| Crystal | Case | Method | Remark | Maximum cumulative energy rise as the domain wall passes the defect, easier direction [eV] | Maximum cumulative energy rise as the domain wall passes the defect, harder direction [eV] | Pristine-wall migration barrier for the same area of wall [eV] |
|---|---|---|---|---|---|---|
| B–Sc pair replacing two host Al atoms at the 180° domain wall lying in the (213̄0) plane of wurtzite (P6_3mc) AlN | kinked IDB*, kink spacing 2½ cells, migrating by kink motion, charge state 0, defect at fractional coordinates (0.333, 0.667, 0) and (-0.333, 0.333, -0.5) of the nonpolar parent cell, one defect per 82 Å² of wall | HSE06 on r2SCAN+rVV10 geometries | not checked against measurements | 1.170 | 1.305 | 1.011 |